DFT results

Q: What does rev-vdW-DF2 give for the reaction Mo(PhEt)* + O* → Mo(cyclo[C(CHCH3)CHCHCHCHCH])* + OH* on Mo(110) (PhEt: ethylbenzene)?
A: The dTS(C-H), breaking bond is 1.66 angstrom, the H-O separation at the saddle point for the nascent bond is 1.20 angstrom, the transition-state imaginary-mode wavenumber with immobile slab atoms, sign dropped is 1231 1/cm, the Bader charge on the adsorbate in the transition state (net) is -1.95 e and the ZPVE correction to the forward barrier height is -0.17 eV.

Q: What does scalar-relativistic r2SCAN give for an isolated neutral Xe–Ir atom pair (lowest state identified, negative values mean the iridium end is negative)?
A: The μ(R = 1.5 Å) is 0.21 D, the μ(R = 1.6 Å) is 0.15 D, the μ(R = 1.8 Å) is -0.22 D, the μ(R = 2 Å) is -0.09 D, the μ(R = 2.2 Å) is -0.81 D and the μ(R = 2.4 Å) is -1.50 D.

Task: estimate the PBEsol on HSE06 geometries result for O_i in cubic Y2O3 [Ia-3] (defect charge +1, electron spin 1/2, point symmetry ~C1).
Answer: total spin population on the O atoms 1.01 electrons and total spin population on the Y atoms -0.01 electrons

Q: What does DFT (r2SCAN) give for H_i diffusion in periclase (MgO) (path: the lowest for long-range travel, charge +1) (remark: a rival form or path lies close; not checked against measurements)?
A: The ΔVm (> 0 if the migration barrier rises under compression) is -0.5 Å^3, the lowest slope of migration energy vs. tensile biaxial strain in the (001) plane among hop orientations is -24 meV/%, the strain derivative of the migration barrier for biaxial strain in the (001) plane (tensile positive), maximum over orientations is 22 meV/%, the lowest (signed) strain coefficient of the migration energy among orientations, under uniaxial tension along [110] is -83 meV/% and the upper limit over orientations of the slope of hopping barrier versus tensile strain, uniaxial loading along [110] is 61 meV/%.

Task: estimate the HSE06 on r2SCAN geometries result for hexagonal SiC (4H, P6₃mc) containing 7.6×10²⁰ N atoms/cm³ in place of 1.56% of the C atoms (charge-neutral periodic doping, quasicubic site bonded to 4 silicon atoms, cell fixed to the undoped r2SCAN lattice, dopant site symmetry 3m, no spin-orbit interaction) (remark: not checked against measurements; another form is close in energy, and other methods may prefer it).
Answer: v_doped/v_undoped (band velocity at the Fermi surface, supercell folding corrected) 1.01, Fermi-surface spectral weight of the unfolded band 96 %, site-projected band weight on N (Fermi surface) 3.6 % and host band weight on the substitution site before doping (at the Fermi surface) 0.7 %

Q: What does r2SCAN+rVV10 give for the reaction Si3H8(g) + H* → SiH3* + Si2H6(g) (exchange with a surface group; the molecule's Si atom gives one of its own H atoms to the leaving group, and takes the surface's) at a surface Si atom on hydrogen-terminated Si(001)-2×1 surface, in-plane strain −1.5% (positive = tensile) (surface cell area 2.29 nm²)?
A: The length of the newly formed Si-Si bond in the product is 2.34 angstrom and the Si-H bond length of the newly formed bond in the product is 1.49 angstrom.

Task: estimate the ωB97X-D3(BJ) result for the reactant complex of the gas-phase reaction Si(CH3)2(N(CH3)2)2 + HOSiH2OSiH2OH → Si(CH3)2(N(CH3)2)(OSiH2OSiH2OH) + HN(CH3)2 (singlet; second reactant: a molecular model of a pair of neighbouring silanols; surface modeled: silica).
Answer: r_Si–N (bond cleaved in the reaction) 1.75 angstrom, Mayer bond order (MBO) of the Si–N bond cleaved during the reaction 0.97, r_H–O (bond cleaved in the reaction) 0.99 angstrom, Mayer bond order (MBO) of the H–O bond cleaved during the reaction 0.86, d(Si–O) for the bond formed by the reaction 3.84 angstrom and Mayer bond order of the Si–O bond formed in the reaction 0.00

Task: estimate the r2SCAN ΔSCF on r2SCAN+rVV10 geometries result for a P atom (bonded to 3 C and Au) of gaseous trimethyl(trimethylphosphine)gold (AuMe3(PMe3)) (molecule in isolation) (remark: its lab check passed, but lacked some of these elements).
Answer: P 2p3/2 binding energy (referenced to the vacuum level, calibrated to one measured line) 136.85 eV, ΔBE(P 2p3/2) vs. gas-phase PH3 (reference P bonded to 3 H) -0.19 eV, initial-state contribution to the phosphorus 2p3/2 chemical shift from phosphorus with 3 bonded hydrogen neighbours in PH3 vapour 1.05 eV and final-state contribution to the P 2p3/2 core-level shift relative to P bonded to 3 H in gas-phase PH3 -1.24 eV

Q: What does LC-ωPBE-D3(BJ)/SMD//B3LYP-D4 give for the aqueous cleavage of the Si-N bond of SiF3-N(SiH3)2 (a cluster model of silicon nitride) by H3PO4 with H3O⁺ (3 further explicit waters, etchant at 1 mol/L, its parts already together, associative path) (remark: this method missed its lab check)?
A: The G_rel of the reactant complex (RC) at 25 °C, with the infinitely separated reactants set to zero is 27.6 kJ mol⁻¹, the G_rel of the 1st TS (forming Si–O bond, 25 °C, zero at separated reactants) is 31.4 kJ mol⁻¹, the relative Gibbs energy of intermediate 1 (adduct, 25 °C, separated reactants = 0) is 14.4 kJ mol⁻¹, the G_rel of the 2nd TS (H transfer, 25 °C, reference: reactants at infinite separation) is 26.7 kJ mol⁻¹, the G_rel of intermediate 2 (adduct, 25 °C, reference: reactants at infinite separation) is 7.7 kJ mol⁻¹ and the TS3 free energy vs. free reactants (Si-N bond rupture, 25 °C) is 28.1 kJ mol⁻¹.

Task: estimate the DD-PBE0 on HSE06 geometries result for V_O in alpha-Al2O3 [R-3c] (charge -1, spin 1/2, about C1 symmetry, nucleus: Al with 5 O at 1.83 to 2.05 Å, 3.61 Å from the atom with the most spin) (remark: this charge is never the stable one).
Answer: aluminum-27 nuclear quadrupole coupling eQV_zz/h -9.40 MHz and net unpaired spin inside the atomic Voronoi polyhedron 0.212 electrons

Task: estimate the hybrid DFT (HSE06) result for the V_O-Ti_Hf complex in ferroelectric orthorhombic HfO2 (lowest-energy structure taken separately for each charge) (remark: not checked against measurements).
Answer: hydrostatic strain-induced shift in formation energy for charge state q = +2 at ΔV/V = -1.5%, with EF at the valence band maximum -99 meV, hydrostatic strain-induced shift in formation energy for charge state q = +2 at ΔV/V = +1.5%, with EF at the valence band maximum 72 meV, E_form(ε_biax = -2%) − E_form(ε_biax = 0), (001) plane, q = +2, EF = EV -54 meV, E_form(ε_biax = +2%) − E_form(ε_biax = 0), (001) plane, q = +2, EF = EV -61 meV, ΔEf (q = +2, EF = E_VBM) at -1% strain under uniaxial stress along [100] 7 meV and ΔEf (q = +2, EF = E_VBM) at +1% strain under uniaxial stress along [100] -28 meV

Q: What does r2SCAN+rVV10 give for a substrate-free Hf0.5Zr0.5O2 film with a thickness of 5 cation layers, cut parallel to the (111) plane of the polar Pca21 crystal (polar c axis, layer-by-layer Hf/Zr ordering, 3 adsorbed H2O per face per 45 Å² surface unit cell) (remark: not checked against measurements)?
A: The ⟨d_bond⟩ in cation layer 1 from the P+ face is 2.120 angstrom, the ⟨d_bond⟩ in cation layer 2 from the P+ face is 2.125 angstrom, the ⟨d_bond⟩ in cation layer 3 from the P+ face is 2.130 angstrom, the ⟨d_bond⟩ in cation layer 4 from the P+ face is 2.128 angstrom and the ⟨d_bond⟩ in cation layer 5 from the P+ face is 2.135 angstrom.

Q: What does PBEsol on r2SCAN+rVV10 geometries give for a free-standing (110) slab of tetragonal (P42/nmc) ZrO2 with 6 cation layers (indices for (a, b, c) = (3.6, 3.6, 5.2) Å, substitutional NH on O sites, 2 per 26 Å² on each side) (remark: not checked against measurements; it may have no barrier to the lower form; only metastable)?
A: The specific surface energy (mean of both faces, relative to the crystal and free NH3 and H2O at 0 K) is 2.79 J m⁻², the relative energy (references: monoclinic P21/c bulk, free NH3 and free H2O, 0 K) is 847.6 meV per cation and the reaction energy relative to the bare film per O replaced by NH, with NH3 consumed and H2O released (negative if favorable) is 0.800 eV.

Q: What does HSE06 on r2SCAN+rVV10 geometries give for Hf0.5Zr0.5O2:Ca (Pca2₁, 3.12% cation-site substitution, 1.56% of O sites vacant for charge balance) (epitaxial constraint: polar phase (111), biaxial strain 0%, orientation of lowest energy for this phase, 1 SQS, Zr16Hf15CaO63) (remark: not checked against measurements)?
A: The calculated band gap (counting any defect levels) is 5.11 eV.

Q: What does RPBE give for 6-atom indium cluster on the (0001) surface of ruthenium (best structure from the search, no reaction with the substrate) (remark: the same calculation in r2SCAN+rVV10 missed its lab check; a larger cell may hold a lower, longer shape)?
A: The energy gain per atom on clustering of isolated adatoms (positive if clustering is favorable) is 0.07 eV, the energy required to detach a single atom from the cluster onto the bare surface as an isolated adatom is 0.20 eV, the Eb/n relative to isolated gas-phase atoms (positive = bound) is 2.77 eV, the fragmentation energy into adsorbed clusters of 4 and 2 atoms is 0.26 eV and the fragmentation energy into adsorbed clusters of 3 and 3 atoms is 0.15 eV.

Task: estimate the HSE06 on r2SCAN geometries result for an O atom (bonded to 1 Ga and 2 Zn; 1.73 Å from the defect) at interstitial H (charge +1; as a hydroxyl; nearest metals Zn at 2.4 Å, Zn at 2.5 Å, Zn at 2.7 Å, Ga at 2.9 Å and In at 2.9 Å) in a-In–Ga–Zn–O with cation ratio In:Ga:Zn = 1:3:6 (remark: such values missed their lab check; a learned potential made the glass).
Answer: ¹⁷O quadrupolar coupling constant C_Q -4.24 MHz

Q: What does rev-vdW-DF2 give for C2H2* on Co/Si-terminated CoSi(100)?
A: The adsorption zero-point energy difference, adsorbed minus free state is 0.1 eV, the net adsorbate charge (Bader partitioning of the electron density) is -1.10 e, the adsorbate-induced work function change, one adsorbate per 1.17 nm² is -0.15 eV and the ω_max of the adsorbate (harmonic) is 3033 1/cm.

Q: What does harmonic transition-state theory on rev-vdW-DF2 give for the reaction Nb(CH3)2Cl2* → Nb(CH3)Cl2* + CH3* on Si-terminated NbSi2(10-12) (remark: this method missed its lab check on barriers; the surface itself rearranges; only an estimate, as no saddle converged)?
A: The log10 kf(200 °C) in s⁻¹ is 12.5, the log10 kf(300 °C) in s⁻¹ is 12.6, the log10 kf(400 °C) in s⁻¹ is 12.6 and the log10(k_rev/s⁻¹) at 300 °C, per site at unit coverages is 2.9.

Task: estimate the DFT (r2SCAN) result for manganese substituting for aluminum at the Σ5 (310)[001] symmetric tilt grain boundary in θ-CuAl2 (solute concentration at the boundary of 1 atom/0.91 nm²) (remark: not checked against measurements).
Answer: Rice-Wang ΔW_sep per solute, most favorable free-surface site on either side of the fracture (< 0 embrittling) 0.23 eV, solute-induced change in work of separation, with the solute at its most stable site on either fracture surface 0.04 J m⁻² and free surface segregation energy E_seg (bulk CuAl2 substitutional reference, solute in its lowest-energy site on either fracture surface, exothermic negative) -0.17 eV

Task: estimate the B2GP-PLYP-D3(BJ)//ωB97X-D3(BJ) result for gaseous SnH3Br (name: bromotrihydridotin) (remark: not checked against measurements).
Answer: ionisation energy (vertical) 10.37 eV, AIE 9.98 eV, adiabatic electron affinity Eea 0.66 eV and vertical photodetachment energy of the anion 2.17 eV

Q: What does r2SCAN+rVV10//rev-vdW-DF2 give for the reaction TaBr2* → TaBr* + Br* on Al-terminated Al3Ta(110) (remark: the same calculation in rev-vdW-DF2 missed its lab check)?
A: The reaction barrier measured from the adsorbed reactant is 0.72 eV.

Q: What does LAK + Boltzmann transport give for Al-terminated D023 Al3Zr(001) with a flat, clean surface (terminated with the top layer 2.14 Å above the next (Al/Zr) layer, (1×1) surface cell) (remark: the same calculation in r2SCAN missed its lab check on pure metals)?
A: The diffuse scattering fraction 1 - p (0 for specular scattering) is 0.054, the one surface's contribution to (ρ − ρ0)d in a thick film is 1.35 μΩ cm nm, the drift-momentum loss fraction 1 − p on electron scattering, as calculated before relaxation (specular = 0) is 0.047 and the Δρ·d per surface, thick-film limit, p = 0 is 24.90 μΩ cm nm.

Task: estimate the transition-state theory on r2SCAN+rVV10 result for the reaction O-H* + Ru(chd)(CO)3 → O-Ru(CO)3(chd·H)* (Ru(chd)(CO)3 = tricarbonyl(1,3-cyclohexadiene)ruthenium) on amorphous TiO2 surface bearing 4.1 OH groups per nm² (supercell area 1.46 nm², p_gas = 10 Pa) (remark: this method missed its lab check on sticking probabilities; one patch of a glass that a learned potential made; the product can fall back, so it assumes a further step that takes 1 s).
Answer: log10 of the site-normalised net rate (s⁻¹) at 150 °C, parallel reactions not considered -5.2, log10 of the site-normalised net rate (s⁻¹) at 250 °C, parallel reactions not considered -7.2, log10 of the site-normalised net rate (s⁻¹) at 350 °C, parallel reactions not considered -8.5 and log10 of the site-normalised net rate (s⁻¹) at 450 °C, parallel reactions not considered -9.5

Q: What does r2SCAN ΔSCF on r2SCAN+rVV10 geometries give for a surface O atom (bonded to H, and to F of the adsorbate; accepting an H bond from O, donating an H bond to O; 1.0 Å above the adsorbate-free surface's top heavy atom) beside reacted F2 (split into F (on Si) and FHO (with OH from the slab, with no bond to the surface)) on α-cristobalite SiO2(101) surface with 4.9 single silanol groups per nm² (at a coverage of 0.61/nm²) (remark: its lab check passed, but had no case like this; other products may be lower)?
A: The initial-state contribution to the O 1s core-level shift relative to the substrate peak is 2.09 eV.

Task: estimate the r2SCAN-D4//ωB97X-D3(BJ) result for the unimolecular decomposition of BOCl(g) to BCl(g) and O(g) (remark: not checked against measurements).
Answer: bond cleavage energy at 0 K 8.39 eV

Task: estimate the PBEsol ΔSCF on r2SCAN+rVV10 geometries result for a C atom (in CF; bonded to F, and to 2 Ru of the surface) of reacted CF2 (split into CF (on Ru) and F (on Al)) on clean RuAl(110) surface (at a coverage of 1.00/nm²) (remark: its lab check passed, but had no case like this; other products may be lower).
Answer: EB(C 1s) (EF = 0, calibrated to one experimental line) 285.66 eV

Task: estimate the rev-vdW-DF2 result for bond scission in Al(CH3)3* to give Al(CH3)2* and CH3* on the NiAl(110) slab terminated by Al and Ni and precovered with nickel at 22.4 atoms/nm² (0.94 nm² surface supercell) (remark: this method missed its lab check on clean surfaces' barriers; the surface itself rearranges; the program warned about an electronic state; the layer rearranges into a higher form than its reference, and a lower one may exist; an adsorbed state may be short-lived).
Answer: reaction barrier measured from the adsorbed reactant 0.13 eV

Q: What does r2SCAN+rVV10 give for wurtzite ZnO with Mg on 50% of the cation sites ((0001) film at +3% biaxial strain, one quasi-random Zn24Mg24O48 cell, uniform polarization reversal through the layered hexagonal structure)?
A: The volume per cation site (TS) is 21.44 Å^3, the c/a (TS) is 1.324 and the calculated band gap (at the transition state) is 2.49 eV.

Q: What does harmonic transition-state theory on optB88-vdW//rev-vdW-DF2 give for the reaction Rh(EtCp)(cod)* → Rh(cyclo[CH2CH2CHCHCH2CHCHCH])(EtCp)* + H* on Rh(211) (cod: 1,5-cyclooctadiene) (remark: the same calculation in rev-vdW-DF2 missed its lab check on barriers; the barrier may be far too high, as the path may not begin at the reactant's lowest pose)?
A: The log10 kf(200 °C) in s⁻¹ is 6.1, the log10 kf(300 °C) in s⁻¹ is 7.2, the log10 kf(400 °C) in s⁻¹ is 8.0, the log10(k_rev/s⁻¹) at 300 °C, per site at unit coverages is -2.9 and the log10 γ at 300 °C, γ = reaction probability per gas-surface collision is 0.0.

Task: estimate the r2SCAN with a full core hole result for an O atom (neighbours Zn at 1.92 Å (which has 4 O), Zn at 2.08 Å (4 O), In at 2.17 Å (6 O), In at 2.24 Å (5 O); 1.94 Å from the defect) at an O vacancy (charge +2; the missing O was bonded to 2 In and 1 Zn; nearest metals Zn at 2.0 Å, In at 2.3 Å, In at 2.6 Å, Ga at 3.2 Å and Zn at 3.3 Å) in a-In–Ga–Zn–O with cation ratio In:Ga:Zn = 3:1:2 (remark: such values missed their lab check; a learned potential made the glass).
Answer: chemical shift of the O K absorption edge onset vs. the same atom with the defect absent 0.55 eV and centre-of-gravity shift of the O K-edge absorption spectrum with respect to the same atom in the defect-free cell -0.13 eV

Task: estimate the DFT (r2SCAN) result for an O atom (bonded to 4 In at 2.09 to 2.39 Å) in amorphous In-Ga-Zn oxide (In:Ga:Zn = 4:2:3) (defect-free, quenched sample 3) (remark: such values missed their lab check; a learned potential made the glass).
Answer: ¹⁷O quadrupolar coupling constant C_Q 2.03 MHz and electric-field-gradient (EFG) asymmetry η 0.41

Task: estimate the optB88-vdW//rev-vdW-DF2 result for the reaction Al(CH3)3I* → Al(CH3)3* + I* on Al/Sc-terminated Al3Sc(111) (remark: this method puts whole depositions too far uphill; an adsorbate has partly split).
Answer: ΔE_rxn (species adsorbed separately) -0.33 eV